Ti2Ag (I4/mmm, no. 139), cadmium-for-titanium substitution, Cd doping level: 10% | PBEsol+DMFT | largest long-lived d-shell local moment in the paramagnetic state: 0.178 μB | maximum instantaneous local moment of a d shell: 1.701 μB
Co3Pt5 (P4/mmm, no. 123), palladium-for-platinum substitution (site 3 of 3), Pd doping level: 10% | PBEsol+DMFT | largest long-lived d-shell local moment in the paramagnetic state: 1.575 μB | maximum instantaneous local moment of a d shell: 1.916 μB
Ru2CoCu (P-6m2, no. 187) | PBEsol+DMFT | largest long-lived d-shell local moment in the paramagnetic state: 0.485 μB | maximum instantaneous local moment of a d shell: 1.612 μB | quasiparticle mass enhancement: 1.475
wolframite-type InVO4 (P2/c), Te substituting for In, 1 in 4 | PBEsol+DMFT | largest long-lived d-shell local moment in the paramagnetic state: 0.944 μB | maximum instantaneous local moment of a d shell: 1.588 μB
CuF3, 2D sheet | PBEsol+DMFT | largest long-lived d-shell local moment in the paramagnetic state: 1.796 μB | maximum instantaneous local moment of a d shell: 1.844 μB
Hf3FeRh2 (P4/mmm, no. 123) | PBEsol+DMFT | largest long-lived d-shell local moment in the paramagnetic state: 0.629 μB | maximum instantaneous local moment of a d shell: 1.764 μB
FeMnAl2 (P4/mmm, no. 123), neutral iron-site vacancy, 32 atoms/cell | PBEsol+DMFT | largest long-lived d-shell local moment in the paramagnetic state: 2.834 μB | maximum instantaneous local moment of a d shell: 3.128 μB
CaMn2As2 (P-3m1, no. 164), phosphorus-for-arsenic substitution, 1/12 substitution | PBEsol+DMFT | largest long-lived d-shell local moment in the paramagnetic state: 4.623 μB | maximum instantaneous local moment of a d shell: 4.665 μB
LaRu2SiAs (I4mm), (100) surface, 10.5 Å film | PBEsol+DMFT | largest long-lived d-shell local moment in the paramagnetic state: 0.105 μB | maximum instantaneous local moment of a d shell: 1.457 μB | quasiparticle mass enhancement: 1.100
Cr4AlTe8(001) surface (F-43m, no. 216), 16.6 Å thick film | PBEsol+DMFT | largest long-lived d-shell local moment in the paramagnetic state: 3.446 μB | maximum instantaneous local moment of a d shell: 3.663 μB
Fe6ZrGe4(0001) surface (R-3m, no. 166), 19.7 Å thick film | PBEsol+DMFT (remark: not the ground state) | largest long-lived d-shell local moment in the paramagnetic state: 1.977 μB | maximum instantaneous local moment of a d shell: 2.450 μB | quasiparticle mass enhancement: 4.029
Mg2NbIr (F-43m, no. 216) | PBEsol+DMFT | largest long-lived d-shell local moment in the paramagnetic state: 0.000 μB | maximum instantaneous local moment of a d shell: 1.787 μB
Ni2CuAl4 (I4/mmm, no. 139) | PBEsol+DMFT | largest long-lived d-shell local moment in the paramagnetic state: 0.047 μB | maximum instantaneous local moment of a d shell: 0.938 μB | quasiparticle mass enhancement: 1.133
Co7Ni (Fm-3m, no. 225) | PBEsol+DMFT | largest long-lived d-shell local moment in the paramagnetic state: 0.732 μB | maximum instantaneous local moment of a d shell: 1.601 μB | quasiparticle mass enhancement: 2.171
IrCo(10-11) surface (R-3m, no. 166), 4.5 Å thick film | PBEsol+DMFT | largest long-lived d-shell local moment in the paramagnetic state: 0.975 μB | maximum instantaneous local moment of a d shell: 1.690 μB | quasiparticle mass enhancement: 2.099
rock-salt CrN (Fm-3m), Al substituting for Cr, 12.5% Al | PBEsol+DMFT (remark: not the ground state) | largest long-lived d-shell local moment in the paramagnetic state: 2.710 μB | maximum instantaneous local moment of a d shell: 2.947 μB
IrNi3 (P4/mmm, no. 123), indium-for-iridium substitution, 1/8 substitution | PBEsol+DMFT | largest long-lived d-shell local moment in the paramagnetic state: 0.374 μB | maximum instantaneous local moment of a d shell: 1.053 μB
V8W (I4/mmm), (101) surface, 5.7 Å film | PBEsol+DMFT | largest long-lived d-shell local moment in the paramagnetic state: 0.637 μB | maximum instantaneous local moment of a d shell: 2.109 μB | quasiparticle mass enhancement: 1.427
FeAlSi (I4mm) | PBEsol+DMFT | largest long-lived d-shell local moment in the paramagnetic state: 0.622 μB | maximum instantaneous local moment of a d shell: 1.694 μB
LiNbFeSn (F-43m) | PBEsol+DMFT | largest long-lived d-shell local moment in the paramagnetic state: 0.000 μB | maximum instantaneous local moment of a d shell: 1.747 μB
FeSi-type RuSi (P213, no. 198), tellurium-for-silicon substitution, 1/16 substitution | PBEsol+DMFT | largest long-lived d-shell local moment in the paramagnetic state: 0.109 μB | maximum instantaneous local moment of a d shell: 1.438 μB
Nb2W4C3N3 (P3m1, no. 156) | PBEsol+DMFT | largest long-lived d-shell local moment in the paramagnetic state: 0.090 μB | maximum instantaneous local moment of a d shell: 1.653 μB
TaCo3 (P63/mmc, no. 194) | PBEsol+DMFT | largest long-lived d-shell local moment in the paramagnetic state: 0.218 μB | maximum instantaneous local moment of a d shell: 1.444 μB | quasiparticle mass enhancement: 1.486
FeCo5Pt6 (P4/mmm, no. 123) | PBEsol+DMFT | largest long-lived d-shell local moment in the paramagnetic state: 2.546 μB | maximum instantaneous local moment of a d shell: 2.802 μB